[HSE06 (partly with r2SCAN force constants) + T-matrix and Boltzmann transport] InN (indium nitride), Zn-for-In substitution, defects of charge -1 at 1×10²⁰ cm⁻³, no scattering by free electrons or holes, mean over crystal directions (remark: the same calculation in r2SCAN missed its lab check on dopants that give free carriers): lattice thermal conductivity at 300 K (with only the defect's mass change) = 93.6 W/(m K)
[r2SCAN + T-matrix and Boltzmann transport] 4H-SiC in P63mc, Ge on C's site, 4H polytype, hexagonal (h) C site, charge +2, 2 unpaired electrons, no free-carrier scattering, 1e20 defects/cm³, averaged over directions (remark: this method missed its lab check on dopants that give free carriers; the defect's scattering is probably a little low; leaves out scattering by the defect's spin or reorientation; rough, as its electronic state depends on the k-points; the force constants are rough; sensitive to a small gap between the defect's levels): lattice thermal conductivity at 300 K (free paths limited by boundaries to 20 nm) = 21.5 W/(m K), lattice thermal conductivity at 300 K (free paths limited by boundaries to 100 nm) = 39.6 W/(m K), lattice thermal conductivity at 300 K (free paths limited by boundaries to 1000 nm) = 61.6 W/(m K)
[HSE06 (partly with r2SCAN force constants) + T-matrix and Boltzmann transport] Ge (germanium), substitutional As impurity, defect charge +1, carrier-phonon scattering not included (remark: the same calculation in r2SCAN missed its lab check on dopants that give free carriers): lattice thermal conductivity at 300 K (1e17 defects/cm³) = 66.5 W/(m K), lattice thermal conductivity at 300 K (1e18 defects/cm³) = 66.5 W/(m K), lattice thermal conductivity at 300 K (1e19 defects/cm³) = 66.2 W/(m K), lattice thermal conductivity at 300 K (1e20 defects/cm³) = 63.8 W/(m K), lattice thermal conductivity at 300 K (1e21 defects/cm³) = 52.5 W/(m K)
[HSE06 (partly with r2SCAN force constants) + T-matrix and Boltzmann transport] zinc-blende GeSi, Zr-for-Ge substitution, ordered cell, q = 0, Zr relaxed off-site, n_def = 1e20 cm⁻³ (remark: the same calculation in r2SCAN missed its lab check; from a small supercell, whose images affect the defect strongly; the real, disordered material conducts heat much less well): lattice thermal conductivity at 300 K (free paths limited by boundaries to 20 nm) = 7.23 W/(m K), lattice thermal conductivity at 300 K (free paths limited by boundaries to 100 nm) = 13.6 W/(m K), lattice thermal conductivity at 300 K (free paths limited by boundaries to 1000 nm) = 23.6 W/(m K)
[r2SCAN + T-matrix and Boltzmann transport] c-boron nitride, Ni-for-B substitution, neutral defect with 3 unpaired electrons, concentration 1 × 10²⁰ cm⁻³ (remark: this method missed its lab check; leaves out scattering by the defect's spin or reorientation): lattice thermal conductivity at 300 K (with only the defect's mass change) = 374 W/(m K), lattice thermal conductivity at 300 K (with only the defect's force-constant change) = 502 W/(m K)
[HSE06 (partly with r2SCAN force constants) + T-matrix and Boltzmann transport] GaN (gallium nitride), In-for-Ga substitution, neutral defects at 1e20 cm⁻³ (remark: the same calculation in r2SCAN missed its lab check): lattice thermal conductivity at 300 K (perpendicular to c) = 152 W/(m K), lattice thermal conductivity at 300 K (along c) = 148 W/(m K)
[r2SCAN + T-matrix and Boltzmann transport] zinc-blende BP in F-43m, C on B's site, charge +1, no free-carrier scattering (remark: this method missed its lab check on dopants that give free carriers): lattice thermal conductivity at 300 K (1e17 defects/cm³) = 473 W/(m K), lattice thermal conductivity at 300 K (1e18 defects/cm³) = 473 W/(m K), lattice thermal conductivity at 300 K (1e19 defects/cm³) = 470 W/(m K), lattice thermal conductivity at 300 K (1e20 defects/cm³) = 448 W/(m K), lattice thermal conductivity at 300 K (1e21 defects/cm³) = 335 W/(m K)
[HSE06 (partly with r2SCAN force constants) + T-matrix and Boltzmann transport] diamond (carbon), substitutional H impurity, q = 0, 1 unpaired e⁻, off-site H (remark: the same calculation in r2SCAN missed its lab check; leaves out scattering by the defect's spin or reorientation; from a small supercell, whose images affect the defect strongly): lattice thermal conductivity at 300 K (1e17 defects/cm³) = 2600 W/(m K), lattice thermal conductivity at 300 K (1e18 defects/cm³) = 2480 W/(m K), lattice thermal conductivity at 300 K (1e19 defects/cm³) = 1800 W/(m K), lattice thermal conductivity at 300 K (1e20 defects/cm³) = 766 W/(m K)
[r2SCAN + T-matrix and Boltzmann transport] AlN (aluminum nitride), Bi-for-Al substitution, defects of charge +2 at 1×10²⁰ cm⁻³, no scattering by free electrons or holes, mean over crystal directions (remark: this method missed its lab check on dopants that give free carriers): lattice thermal conductivity at 300 K (with only the defect's mass change) = 118 W/(m K)
[r2SCAN + T-matrix and Boltzmann transport] GaAs (gallium arsenide), W-for-Ga substitution, defect conc. 1E20/cm3, q = +1, 2 unpaired e⁻, excl. free-carrier scattering (remark: this method missed its lab check on dopants that give free carriers; the defect's scattering is probably a little low; leaves out scattering by the defect's spin or reorientation): lattice thermal conductivity at 300 K (free paths limited by boundaries to 20 nm) = 5.69 W/(m K), lattice thermal conductivity at 300 K (free paths limited by boundaries to 100 nm) = 11.1 W/(m K), lattice thermal conductivity at 300 K (free paths limited by boundaries to 1000 nm) = 18.6 W/(m K)
[HSE06 (partly with r2SCAN force constants) + T-matrix and Boltzmann transport] corundum (alumina), Ru-for-Al substitution, defects of charge -1 at 1×10²⁰ cm⁻³, no scattering by free electrons or holes, mean over crystal directions (remark: the same calculation in r2SCAN missed its lab check on dopants that give free carriers): lattice thermal conductivity at 300 K (with only the defect's mass change) = 29.8 W/(m K)
[PBEsol (partly with r2SCAN force constants) + T-matrix and Boltzmann transport] ZnInGaO₄ (indium gallium zinc oxide) in R3m, Cr-for-In substitution, ordered structure, neutral charge state, 3 unpaired electrons, defect concentration 1×10²⁰ cm⁻³ (remark: the same calculation in r2SCAN missed its lab check; leaves out scattering by the defect's spin or reorientation; the real, disordered material conducts heat much less well): lattice thermal conductivity at 300 K (perpendicular to c) = 23.7 W/(m K), lattice thermal conductivity at 300 K (along c) = 17.8 W/(m K)
[HSE06 (partly with r2SCAN force constants) + T-matrix and Boltzmann transport] monoclinic hafnium oxide in P2₁/c, B-for-Hf substitution, orientationally averaged, 1×10²⁰ cm⁻³ defects in the -1 charge state, B displaced on relaxation into an interstitial–vacancy-like pair, without phonon–carrier scattering (remark: the same calculation in r2SCAN missed its lab check on dopants that give free carriers; the defect's scattering is probably a little low; the host's anharmonic force constants fit less well than usual): lattice thermal conductivity at 300 K (with only the defect's force-constant change) = 9.36 W/(m K)
[PBEsol (partly with r2SCAN force constants) + T-matrix and Boltzmann transport] Si (silicon), substitutional O impurity, neutral, off-site O, vacancy–interstitial-like, defect concentration 1×10²⁰ cm⁻³ (remark: the same calculation in r2SCAN missed its lab check; from a small supercell, whose images affect the defect strongly): lattice thermal conductivity at 300 K (with only the defect's mass change) = 124 W/(m K), lattice thermal conductivity at 300 K (with only the defect's force-constant change) = 40.2 W/(m K)
[HSE06 (partly with r2SCAN force constants) + T-matrix and Boltzmann transport] β-Ga2O3 in C2/m, Ti on Ga's site, octahedral Ga site, charge +1, no free-carrier scattering, averaged over directions (remark: the same calculation in r2SCAN missed its lab check on dopants that give free carriers; the defect's scattering is probably a little low; the change in the bonds probably reaches beyond the atoms calculated): lattice thermal conductivity at 300 K (1e17 defects/cm³) = 16.2 W/(m K), lattice thermal conductivity at 300 K (1e18 defects/cm³) = 16.2 W/(m K), lattice thermal conductivity at 300 K (1e19 defects/cm³) = 16.2 W/(m K), lattice thermal conductivity at 300 K (1e20 defects/cm³) = 15.6 W/(m K), lattice thermal conductivity at 300 K (1e21 defects/cm³) = 12.4 W/(m K)
[PBEsol (partly with r2SCAN force constants) + T-matrix and Boltzmann transport] AlAs (aluminum arsenide), Ru-for-Al substitution, N_defect = 1e20 cm^-3, charge state +1, free-carrier scattering omitted (remark: the same calculation in r2SCAN missed its lab check on dopants that give free carriers; the defect's scattering is probably a little low): lattice thermal conductivity at 300 K (with only the defect's force-constant change) = 53.7 W/(m K)
[PBEsol (partly with r2SCAN force constants) + T-matrix and Boltzmann transport] beta-silicon nitride, silicon vacancies, charge state -4, free-carrier scattering neglected, directionally averaged (remark: the same calculation in r2SCAN missed its lab check on dopants that give free carriers; the defect's scattering is probably a little low; this method makes the pure crystal's conductivity far too high; a lower structure may have been missed; this charge state may not be the stable one): lattice thermal conductivity at 300 K (1e17 defects/cm³) = 162 W/(m K), lattice thermal conductivity at 300 K (1e18 defects/cm³) = 158 W/(m K), lattice thermal conductivity at 300 K (1e19 defects/cm³) = 130 W/(m K), lattice thermal conductivity at 300 K (1e20 defects/cm³) = 65.1 W/(m K), lattice thermal conductivity at 300 K (1e21 defects/cm³) = 24.1 W/(m K)
[PBEsol (partly with r2SCAN force constants) + T-matrix and Boltzmann transport] rutile tin dioxide in P4₂/mnm, interstitial Fe, charge state +3, 5 unpaired electrons, free-carrier scattering neglected, defect concentration 1 × 10²⁰ cm⁻³, directionally averaged (remark: the same calculation in r2SCAN missed its lab check on dopants that give free carriers; the defect's scattering is probably a little low; leaves out scattering by the defect's spin or reorientation; rough, as an atom is too loosely held to be harmonic): lattice thermal conductivity at 300 K (with only the defect's force-constant change, as if it had no mass) = 21.7 W/(m K)
[HSE06 (partly with r2SCAN force constants) + T-matrix and Boltzmann transport] bixbyite In2O3 in Ia-3, Rh on In's site, S6-symmetric In site, neutral (remark: the same calculation in r2SCAN missed its lab check): lattice thermal conductivity at 300 K (1e17 defects/cm³) = 12.8 W/(m K), lattice thermal conductivity at 300 K (1e18 defects/cm³) = 12.8 W/(m K), lattice thermal conductivity at 300 K (1e19 defects/cm³) = 12.7 W/(m K), lattice thermal conductivity at 300 K (1e20 defects/cm³) = 12.4 W/(m K), lattice thermal conductivity at 300 K (1e21 defects/cm³) = 10.3 W/(m K)
[HSE06 (partly with r2SCAN force constants) + T-matrix and Boltzmann transport] GaP (gallium phosphide), Zr-for-Ga substitution, N_defect = 1e20 cm^-3, charge state +1, free-carrier scattering omitted (remark: the same calculation in r2SCAN missed its lab check on dopants that give free carriers; from a small supercell, whose images affect the defect strongly): lattice thermal conductivity at 300 K (with only the defect's mass change) = 94.7 W/(m K)
[HSE06 (partly with r2SCAN force constants) + T-matrix and Boltzmann transport] InAs (indium arsenide), Ga-for-In substitution, electrically neutral (remark: the same calculation in r2SCAN missed its lab check): lattice thermal conductivity at 300 K (1e17 defects/cm³) = 27.3 W/(m K), lattice thermal conductivity at 300 K (1e18 defects/cm³) = 27.2 W/(m K), lattice thermal conductivity at 300 K (1e19 defects/cm³) = 26.6 W/(m K), lattice thermal conductivity at 300 K (1e20 defects/cm³) = 22.8 W/(m K), lattice thermal conductivity at 300 K (1e21 defects/cm³) = 13.1 W/(m K)
[HSE06 (partly with r2SCAN force constants) + T-matrix and Boltzmann transport] MgO (magnesium oxide), interstitial B, defect charge +3, carrier-phonon scattering not included (remark: the same calculation in r2SCAN missed its lab check on dopants that give free carriers; the defect's scattering is probably a little low): lattice thermal conductivity at 300 K (1e17 defects/cm³) = 54.8 W/(m K), lattice thermal conductivity at 300 K (1e18 defects/cm³) = 54.5 W/(m K), lattice thermal conductivity at 300 K (1e19 defects/cm³) = 51.5 W/(m K), lattice thermal conductivity at 300 K (1e20 defects/cm³) = 36.2 W/(m K), lattice thermal conductivity at 300 K (1e21 defects/cm³) = 16.2 W/(m K)
[r2SCAN + T-matrix and Boltzmann transport] monoclinic ZrO2 in P21/c, F on O's site, threefold O site, charge +1, no free-carrier scattering, averaged over directions (remark: this method missed its lab check on dopants that give free carriers; the defect's scattering is probably a little low; the host's anharmonic force constants fit less well than usual): lattice thermal conductivity at 300 K (1e17 defects/cm³) = 10.8 W/(m K), lattice thermal conductivity at 300 K (1e18 defects/cm³) = 10.8 W/(m K), lattice thermal conductivity at 300 K (1e19 defects/cm³) = 10.7 W/(m K), lattice thermal conductivity at 300 K (1e20 defects/cm³) = 10.4 W/(m K), lattice thermal conductivity at 300 K (1e21 defects/cm³) = 8.56 W/(m K)